Calculated properties

We ran r2SCAN+rVV10 on TaCo5 (Cmmm) and found that its ΔE_f is -0.03 eV per atom.

When PdPtNi₄B₂ (No. 38) is calculated with HSE12+SOC (remark: doubtful: it relaxed to a cell whose proportions differ from the given one's by over 8%), the volume is 10.3 A^3/atom.

When the (001) surface of Mg₆Ga₅Al (No. 71) (film thickness 12.8 Å) is calculated with HSE06, the D(E) averaged from about 0.2 eV below to about 0.2 eV above E_F is 0.321 states/eV per atom.

We ran r²SCAN on Cs₂Hg₃Sn₂S₈ (No. 2) and found that its ΔE_f is -0.68 eV per atom.

We ran GAM on a gallium-on-indium substitution (GaIn) in MgZr₂In (No. 123) (1-in-8 replacement) (remark: doubtful: it includes the strain energy of another functional's geometry) and found that its energy of substitution is -0.48 eV.

When LaTiNi₂Ge₂ (No. 164) is calculated with SevenNet-l3i5 (machine-learned potential), the elastic tensor component C44 is 30.49 GPa, the Poisson's ratio ν_H in the Hill approximation is 0.362, the longitudinal wave velocity of the polycrystalline aggregate is 4.765 km s⁻¹, the S-wave velocity of the polycrystalline material is 2.215 km s⁻¹ and the Debye temperature derived from elastic moduli is 286.5 K.

When a neutral bismuth vacancy (VBi) (6-fold site) in ikunolite (Bi₄S₃) (No. 166) (28 atoms/cell) is calculated with r2SCAN+D3(BJ), the mean outward relaxation of the nearest neighbours around the defect is 0.180 Å and the max. displacement of host atoms is 0.418 Å.

We ran HISS on Rb₂NiCl₅ (No. 107) and found that its largest local magnetic moment (spin contribution) is 1.051 Bohr magnetons.

When the (010) surface of TiRu₃Al₂ (No. 65) (film thickness 12.7 Å) is calculated with OFR2 (remark: doubtful: it includes the strain energy of another functional's geometry), the surface energy is 2.34 J/m2.

We ran HSE06 on the (11-20) surface of BaPdNiGa (R3m) (6.4 Å film) (remark: doubtful: it includes the strain energy of another functional's geometry) and found that its surface energy is 0.85 J/m2.

When a (101̄0)-cut slab of Rb₂AgRhCl₆ (~12 Å thick, indexed on the ordered crystal's axes) is calculated with PBEsol, the E_vac − E_VBM is 4.84 eV.

When a tellurium-on-selenium substitution (Te_Se) in W₃VS₇Se (No. 156) (1-in-4 replacement) is calculated with HSE06+D3(BJ), the D(E) averaged from about 0.4 eV below to about 0.4 eV above E_F is 0.061 states/eV per atom, the spin polarisation in the vicinity of the Fermi level is 17.05 %, the total spin magnetic moment of the cell is 4.172 Bohr magnetons and the largest local magnetic moment (spin contribution) is 1.135 Bohr magnetons.